Calculated properties

With DFT (r2SCAN), we obtain for spinel Yb₂MnS₄ a mean Bader charge (Yb) of 1.85 e, a mean Bader charge (Mn) of 1.31 e and a mean Bader charge (S) of -1.25 e. With DFT (r2SCAN), we obtain for La₈CoRu₂ in No. 12 a mean Bader charge (La) of 0.70 e, a mean Bader charge (Co) of -1.63 e and a mean Bader charge (Ru) of -1.98 e.